{"formula": "Al3V3N8", "sg": "P-6, #174", "case": "uniaxial strain ∥ [1-100]: -0.8%", "xc": "MACE-MPA-0 (machine-learned potential)", "volume [Å³ per atom]": 12.8}